DFT results

Crystal; Case; Theory; Remark; Overall activation barrier per atom for permeation from N2 in the gas phase [eV]; E_a,diff [eV]
an extra N atom in amorphous Ta4N5; in one cell, at the highest saddle of the easiest endless path, with nearby atoms N 1.39, Ta 2.03, Ta 2.07, Ta 2.41 Å away, without zero-point energy; r2SCAN; "not checked against measurements; an unconverged hop may be higher; exchange with the host's own atoms wasn't searched, and may be easier; for H in metallic glasses such barriers are mostly above the measured ones; a learned potential made the glass"; 1.80; 3.68